With ωB97M-V/SMD//B3LYP-D4 with no outer waters, we obtain for [Ti(C₄H₃O₆)(OH)₂(H₂O)]- (solvent: water) (distorted octahedral, singlet, ligand bound by 1 alcohol O and 2 carboxyl O, protonated at alcohol O; ligand, in any protonation state: L-tartrate) a Wiberg bond order from Ti to the ligand's alcohol O of 0.86, a smallest Ti–O_carboxyl WBI of 0.36, a highest Ti–O(carboxyl) Wiberg bond order of 0.37, a lowest Wiberg index between titanium and a hydroxo ligand of 0.95, a greatest Wiberg bond index from Ti to a hydroxido ligand of 0.97 and a Ti–OH2 Wiberg bond index of 0.31.
Calculations on aqueous [Ti(C6H5O7)(OH)2(H2O)]⁻ (distorted octahedral, singlet, ligand bound by 1 alcohol O and 2 carboxyl O, protonated at carboxyl O; ligand, in any protonation state: citrate) with ωB97M-V/SMD//B3LYP-D4 with no outer waters yield a Wiberg bond order from Ti to the ligand's alcohol O of 0.88, a smallest Ti–O_carboxyl WBI of 0.30, a highest Ti–O(carboxyl) Wiberg bond order of 0.45, a lowest Wiberg index between titanium and a hydroxo ligand of 0.91, a greatest Wiberg bond index from Ti to a hydroxido ligand of 0.98 and a Ti–OH2 Wiberg bond index of 0.30.